* Al6Se3S2 in R-3m: PET-OMat-S (machine-learned potential) lowest zone-centre optic mode frequency (negative when imaginary) -55.53 cm-1
* Mg2Nb2O7 in C2/m: MACE-MPA-0 (machine-learned potential) lowest zone-centre optic mode frequency (negative when imaginary) 44.43 cm-1